Calculated properties

YNi5 [P6/mmm, no. 191] | r2SCAN + spin-orbit coupling | magnetocrystalline anisotropy K 0.13 MJ/m³ | MAE 0.013 meV per magnetic atom | μ₀H_a 1.2 T | magnetic hardness parameter κ 1.49 | BH_max limit 15 kJ/m³